Q: What does r2SCAN+rVV10 give for a surface N atom (bonded to 2 Si, and to 2 B of the adsorbate; 0.1 Å below the adsorbate-free surface's top heavy atom) beside reacted B2H6 (split into B2H5 (on N and Si) and H (on Si)) on bare β-Si3N4(0001) (coverage 0.67 per nm²) (remark: the surface is metastable, as it has a lower form; other products may be lower)?
A: The N-Si bond distance is 1.83 Å, the shortest N(surface)–B(adsorbate) bond length is 1.54 Å and the maximum bond length r_max(N–B_ads) is 1.59 Å.